{"formula": "Ti2WRh9", "sg": "P4/mmm", "xc": "r²SCAN", "CIE 1976 lightness": 85, "color coordinate a*": 2, "CIELAB b*": -5, "C*ab": 5}